Calculated properties

Crystal  Symmetry  Case  Theory  Remark  Result
Ti$_4$CN$_3$(110) slab  P2/c, no. 13  film 7.6 angstroms in thickness  r2SCAN  -  mean NN distance 1.983 Å; slab thickness between the outermost nuclei 6.615 Å; closest atom–atom distance 1.885 Å
MgIn$_2$Po$_4$(101) slab  I-42m, no. 121  film 11.4 angstroms in thickness  HSE06  -  E$_{surf}$ 0.3 J m-2
Ba$_2$TlPCl$_2$(11-20) slab  P-6m2, no. 187  film 4.4 angstroms in thickness  r2SCAN  -  ionization potential (IP) 3.0 eV
LaYGa2  P4/mmm  (110) surface, 5.1 Å film  HSE06  doubtful: it includes the strain energy of another functional's geometry  E$_{surf}$ 1.0 J m-2
Ni-Zn compound Ni$_4$Zn  -  (110) surface slab, slab thickness ca. 12 Å, Miller indices {210} in the underlying cubic lattice, Co substitution at the outermost Ni positions  HISS  -  total magnetic moment per atom 0.9 μB/atom
Ba$_3$In$_2$O$_4$S$_2$  I4/mmm, no. 139  neutral Va$_{\mathrm{O}}$ center, 33-site supercell  HSE06  -  theoretical width of the largest electronic gap close to E$_F$ 1.043 eV; theoretical energy gap between occupied and unoccupied states 1.043 eV
tetragonal SrCuO$_2$  -  Al$_{\mathrm{Cu}}$ center, 12.5% Al-doped  r2SCAN  -  average DOS within approximately ±0.4 eV of the Fermi level 0.157 states/eV per atom
NbW2Mo4  Fmmm  (110) surface, 6.4 Å film  PBEsol  -  work function φ 4.2 eV
W3MoSSe7  Pm  neutral W-on-Se antisite (site 4 of 7), 24-atom cell  r2SCAN+rVV10  -  total spin magnetic moment of the cell 2 μB; largest local magnetic moment (spin contribution) 1.200 μB
YbZnSn  P63mc  (10-10) surface, 4.0 Å film  SOGGA  -  work function φ 3.7 eV
copper tin telluride (Cu$_2$SnTe$_3$)  Cm, no. 8  I$_{\mathrm{Te}}$ center (next to 3 Cu and 1 Sn), 1 of 15 replaced  HSE06  -  substitution energy E$_{sub}$ 0.4 eV
Ti-Mo-Co compound Ti$_6$MoCo$_5$  C2/m, no. 12  -  HSE06  doubtful: the cells may be in different spin or electronic states, so their differences needn't come from the stated change  average DOS within approximately ±0.4 eV of the Fermi level 0.627 states/eV per atom